DFT results

silicon carbide (SiC) [P-6m2, no. 187], (11-20) slab, 6.2 Å thick layer by DFT-PBEsol (remark: doubtful: it includes the strain energy of another functional's geometry) → γ_surf 2.00 J m⁻²; vs expt.: SiC (phase not stated): mean surface energy = 2.8 J/m² (ceramic)
nonacobalt octasulfide (Co9S8) [I4/mmm, no. 139], neutral S vacancy defect (4-fold site), supercell size: 34 atoms by DFT-PBE → average nearest-neighbor outward relaxation at the defect site -0.390 Å, greatest distance moved by any host atom 0.392 Å
ordered Ga0.2Al0.8As [Imm2, no. 44] by MACE-MPA-0 (machine-learned potential) → average volume per atom 23.4 Å3/atom
TiMoSSe3 [P3m1] by vdW-DF-cx → near-Fermi-level density of states (DOS, window half-width ≈ 0.4 eV) 0.259 states/eV per atom
Zr2Pt2Si3Ge [Pm, no. 6] by DFT-r2SCAN (remark: doubtful: it includes the strain energy of another functional's geometry) → ZrPtSi2–ZrPtGe2 mixing energy (Pmn21 endmembers as reference) 22.65 meV/atom
AuIn4 [Ccce], (110) surface, 5.7 Å film by DFT-PBEsol → computed electronic band gap 0.00 eV
CdHg5Te6 [P1] by mBJ → computed largest Eg near the Fermi energy 0.651 eV, computed energy separation between the highest filled and lowest empty states 0.651 eV
Al8As3PSb4 [R3m, no. 160] by DFT-PBE (remark: doubtful: it includes the strain energy of another functional's geometry) → Al2AsSb–Al2PSb mixing energy (R3m endmembers as reference) 1.118 meV/atom
SnSi5C4Ge2 [R3], As substituting for Ge (next to 3 Si and 1 Sn), 1 in 4 by PET-MAD-S 1.6+D3(BJ) (machine-learned potential) → energy of substitution -0.60 eV
Ni2In3 [P-3m1, no. 164], (0001) slab, 5.3 Å thick layer by DFT (LDA) (remark: doubtful: it includes the strain energy of another functional's geometry) → γ_surf 1.25 J m⁻²
HfTa3C4 [Pm-3m, no. 221], neutral C vacancy defect (next to 2 Hf and 4 Ta), supercell size: 32 atoms by DFT-PBEsol → near-Fermi-level density of states (DOS, window half-width ≈ 0.4 eV) 0.305 states/eV per atom
SnWTe4 [P-6m2, no. 187] by LDA+SOC → near-Fermi-level density of states (DOS, window half-width ≈ 0.4 eV) 0.421 states/eV per atom
ordered W0.5Mo0.5 [C2/m, no. 12], neutral W-on-Mo antisite defect (next to 4 Mo and 4 W), supercell size: 24 atoms by DFT-r2SCAN → near-Fermi-level density of states (DOS, window half-width ≈ 0.4 eV) 0.510 states/eV per atom
Na2TaNbO6 [R3, no. 146] by DFT-r2SCAN (remark: doubtful: it includes the strain energy of another functional's geometry) → NaNbO3–NaTaO3 mixing energy (R3c endmembers as reference) 3.132 meV/atom
hexagonal Li3Sb [P63/mmc] by B3LYP → computed electronic band gap 1.68 eV; vs expt.: band gap = 1.0 eV (hexagonal, n-type photocathode)
MgAl [R-3m, no. 166] by DFT-PBE → average volume per atom 19.6 Å3/atom
Sn2GeTe4Se2, sheet by DFT-PBEsol → near-Fermi-level density of states (DOS, window half-width ≈ 0.4 eV) 0.421 states/eV per atom, mixing energy relative to isostructural Sn2GeSe6 and Sn2GeTe6 sheets 3.638 meV/atom
rock-salt tin telluride [Fm-3m, no. 225], (0 0 1) slab, 9.6 Å thick layer by DFT-PBE → γ_surf 0.20 J m⁻²
NbMoN2 [P-6m2, no. 187] by DFT-PBE (remark: doubtful: it includes the strain energy of another functional's geometry) → formation enthalpy -0.61 eV atom⁻¹
GaAlGeO5 [Pc, no. 7], neutral Al vacancy defect (5-fold site), supercell size: 32 atoms by HSEsol → computed largest Eg near the Fermi energy 2.275 eV, computed energy separation between the highest filled and lowest empty states 0.907 eV, total magnetization of the cell 3 Bohr magnetons, maximum atom-resolved spin moment 0.631 Bohr magnetons
Sr2HfTiO6 [I4/m, no. 87], N substitutional on O (6-fold site), 1-in-18 replacement by DFT-PBE → length of lattice vector a 5.672 Å, c 8.172 Å, avg. dopant–NN distance (2 neighbors) 2.059 Å, per-atom volume change ΔV/V0 0.685 %
gallium(III) telluride (Ga2Te3) [Cc, no. 9], (0 1 0) slab, 19.3 Å thick layer by HSE06@PBE → computed electronic band gap 1.17 eV; vs expt.: bulk Ga2Te3 (F-43m): band gap = 1.3 eV
antifluorite magnesium germanide [Fm-3m, no. 225], P substitutional on Ge, 1-in-8 replacement by MACE-MPA-0 (machine-learned potential) → energy of substitution -0.58 eV
rutile germanium dioxide, (1 0 0) slab, 11.1 Å thick layer by DFT-PBEsol → mean nearest-neighbour (NN) spacing 1.860 Å, z_max − z_min of the slab's atomic positions 10.81 Å, minimum nearest-neighbour distance 1.822 Å